Computed values

At the PBEsol level, a neutral H interstitial in ScGe2TaO8 (I-4m2) (24-atom cell) (remark: doubtful: differences from other cells or methods may come from unequal k-meshes, smearings or other settings) shows a maximum local spin moment of 0.280 μ_B.

According to PBEsol, CoTi4Ge3(101) (I4/mcm) (4.4 Å film) has an E_vac − EF of 4.26 eV.

According to r2SCAN, a neutral H interstitial in ordered Ga0.875Al0.125P (Pm) (32-atom cell, from the pure elements) has a formation enthalpy of 2.01 eV.

At the TM level, PbAgSm (P63mc) shows a net magnetization of 1.90 μB per atom.

According to r²SCAN+D3(BJ), neutral antisite In on the Ga sublattice (site 1 of 4) in Ga4InNAs4 (Cm) (30-atom cell, from the pure elements) has a formation enthalpy of 0.50 eV.

At the HSE06 level, Ag substituting for Au (6-fold site) in Ba2Pt5Au5 (Pmmm) (1 in 10) (remark: doubtful: it includes the strain energy of another functional's geometry) shows a substitution energy E_sub of 0.24 eV.

According to WC, CO2 (C2) has an effective mass of electrons of 1.88 m_e.

According to PET-OMat-S (machine-learned potential), ordered GeSe0.25Te0.75 (P2/c) has a mean atomic volume of 27.1 A^3/atom.